Calculated properties

cubic GaN, -3% uniaxial strain parallel to [111] by WC => computed direct gap E_g,dir 1.462 eV; vs experimental value: unstrained GaN (zincblende, F-43m): band gap = 3.28 eV
Os3As2 [P-3m1], +4.5% shear strain between [0001] and [11-20] by HSE06 (remark: without LO-TO splitting) => ω_max(Γ) 296 cm^-1
cubic Mn3Si [Pm-3m, no. 221], at the lattice parameters of Mn3Ge by LDA => density of states within about 0.2 eV of the Fermi energy 1.485 states/eV per atom, average band velocity magnitude at E_F 1.352 10⁵ m/s, spin polarization near the Fermi level -28.45 %, largest local magnetic moment (spin contribution) 2.274 μB; vs experimental value: unstrained Mn3Si (D0_3, Fm-3m): ordered moment = 0.19 μB (for Mn, 4.2 K, B/D sites)
orthorhombic YGa2AlN4 [Pmm2, no. 25], at the lattice parameters of ScGa2AlN4 by r2SCAN+D3(BJ) (remark: without LO-TO splitting) => ω_max(Γ) 807 cm^-1
rhombohedral CdCN2 [R-3m, no. 166], (11-20) in-plane biaxial strain of +1.5% by PBEsol (remark: without LO-TO splitting) => ω_max(Γ) 2028 cm^-1
tetragonal Au2AgZn [P4/mmm, no. 123] by AM05 => V/N 16.0 Å3/atom
rhombohedral MoGeO2 [R-3m, no. 166] by HSE12s => average band velocity magnitude at E_F 7.298 10⁵ m/s
CuAlGaS3Br [Cm] by r2SCAN+D3(BJ) => mean high-frequency relative permittivity 5.383, zero-frequency electronic refractive index (directional average) 2.320